Computed values

Zn2Mg3Sr4, (110) film, approximately 8 Å thick, indexed in the ordered unit cell, with In on the outermost Zn sites
functional: HSE06
D(E) averaged from about 0.2 eV below to about 0.2 eV above E_F: 0.730 states/eV per atom

ordered In0.25Ga0.75Sb (space group Pmm2), neutral missing Sb atom (next to 4 Ga), calculated in a cell of 32 atoms
functional: SCAN+rVV10
calculated energy gap between occupied and unoccupied states: 0.000 eV

pyrite-type PtN2, N-site Ga, 1 out of 16
functional: HSE06
calculated largest energy gap near the Fermi level: 0.972 eV
calculated energy gap between occupied and unoccupied states: 0.000 eV

Au2Y2Mg3 (space group Cmmm)
functional: r2SCAN
D(E) averaged from about 0.4 eV below to about 0.4 eV above E_F: 0.546 states/eV per atom